[r2SCAN+SOC] Zn2Ni2NbTi (P-3m1, no. 164), external pressure of 10 GPa: DOS near E_F (about ±0.2 eV) = 0.381 states/eV per atom
[PBEsol] Cu4ZrIn (F-43m, no. 216): DOS near E_F (about ±0.2 eV) = 0.636 states/eV per atom, G_H = 44.25 GPa, Young's modulus (Voigt–Reuss–Hill average) = 120.4 GPa, stiffness matrix element C11 = 173.1 GPa, stiffness matrix element C12 = 129.1 GPa, stiffness matrix element C44 = 70.43 GPa
[vdW-DF3-opt2] Co2Al2Si (P-3m1), -1% uniaxial strain along [0001]: DOS near E_F (about ±0.2 eV) = 0.604 states/eV per atom, strain-induced change in total energy = 1.162 meV/atom, longitudinal stress in uniaxial tension (+) or compression (−) = -2.705 GPa
[AM05] delta′-dititanium nitride, (001) biaxial strain, ε = +1%: DOS near E_F (about ±0.2 eV) = 0.446 states/eV per atom
[WC] AuPt (P-3m1, no. 164): DOS near E_F (about ±0.2 eV) = 0.952 states/eV per atom, ⟨v_F⟩ = 4.348 10⁵ m/s
[SCAN+rVV10] La2AsTe (R3m): DOS near E_F (about ±0.2 eV) = 0.634 states/eV per atom, ⟨v_F⟩ = 3.206 10⁵ m/s
[PBEsol] CuSbTe (Pmn21, no. 31): DOS near E_F (about ±0.2 eV) = 0.383 states/eV per atom, G_H = 22.43 GPa, Young's modulus (Voigt–Reuss–Hill average) = 60.86 GPa, directionally averaged bare plasma frequency = 4.326 eV, bulk resistivity × MFP, directional mean = 18.42 10⁻¹⁶ Ω m², ν (Hill average) = 0.357
[optB88-vdW] cobalt distannide (Fm-3m, no. 225), (001) biaxial strain, ε = -0.5%: DOS near E_F (about ±0.2 eV) = 0.658 states/eV per atom, ⟨v_F⟩ = 4.962 10⁵ m/s, strain-induced change in total energy = 0.435 meV/atom, half-trace of the in-plane stress tensor (compression negative) = -0.751 GPa